ωB97X-D3(BJ) gives the TS of the addition reaction MoO2Br2(g) + H2(g) → Mo(OH)2Br2(g) (along the singlet reaction coordinate) an abs(ν_imag) of 2049 cm⁻¹, an internuclear distance R(Mo–H) of the additional bond between the two reactant fragments of 2.39 angstrom, a bond order (Mayer) of the additional Mo···H bonding interaction between the reactants of 0.18 and a Σq_Hirshfeld (atoms of reactant 1) of -0.10 e.